{"formula": "hydrogen-passivated Si0.5Ge0.5(100)-2×1 surface with a single H bonded to every dimer atom", "case": "etch step F2(g) → 2 F (together on its neighbour Si), with the surface's Si-Si and Si-Ge parted, and Si-Ge formed (the first reaction of F2 near the Si-Si back bond of (*Ge)(*GeH)(*Si)SiH), near the site: one Si that starts bonded to Si at 2.36, Si at 2.36, Si at 2.39 and Ge at 2.41 Å, 1.22 nm² cell", "xc": "r2SCAN+rVV10", "remark": "one random arrangement of the alloy", "zero-point correction to the reaction energy (from the separated reactants to the product) [eV]": 0.06}
{"formula": "β-Si3N4(0001) with a mixed termination of 6.0 NH and 6.0 F per nm²", "case": "etch step (*N)2SiF2 + HF(g) + HF(g) → (*N)SiF3 + *NH + HF(g) (HF breaking the Si-N back bond, with a second HF as the proton's relay; once the site has reacted with 1 HF; the site also has a dative bond to *NH2), 1.50 nm² cell", "xc": "r2SCAN+rVV10", "remark": "other bonds change too", "zero-point correction to the reaction energy (from the separated reactants to the separated products) [eV]": 0.08}